r2SCAN predicts that CuCmOTe [P4/nmm] has a quadrupole coupling size (O) of 0.040 MHz, a highest NQR line (O) of 0.012 MHz, a field gradient Vzz (Te) of 7.58 ×10²¹ V/m² and a field gradient's asymmetry (Te) of 0.00. r2SCAN predicts that La4PdAu [P4/mcc] has a quadrupole coupling size (Pd) of 48.7 MHz and a highest NQR line (Pd) of 14.6 MHz.